Calculated properties

r2SCAN+rVV10 predicts that FeTi₂S₄(001) surface (space group C2/m, No. 12) (15.0 Å thick film) (remark: doubtful) has a workfunction of 5.07 eV.